## Ge dangling bond (backed by three Ge) with added H near the interface of GeO2 on Ge(001) (model 2), 2.3 Å deep in Ge, measured from interface 1
HSE results
remark: one site in one model; a lower structure may be missing; not checked against measurements
binding energy ΔEb at EF − EV(Ge) = 0 (reference: H interstitial 8.6 Å into the Ge, positive for a bound state): 2.13 eV
energy gained on trapping H from an interstitial site 8.6 Å deep in the Ge with EF at Ge midgap: 2.13 eV
E_bind w.r.t. interstitial H lying 8.6 Å into the Ge (εF = E_CBM of Ge, positive if exothermic): 1.48 eV